DFT results

| compound | space group | case | theory | remark | formation energy [eV] |
|---|---|---|---|---|---|
| Na2Si2Se5 | Cmcm | neutral Si vacancy (site 2 of 2), 36-atom cell, from the pure elements | DFT-PBE | doubtful: it includes the strain energy of another functional's geometry | 3.78 |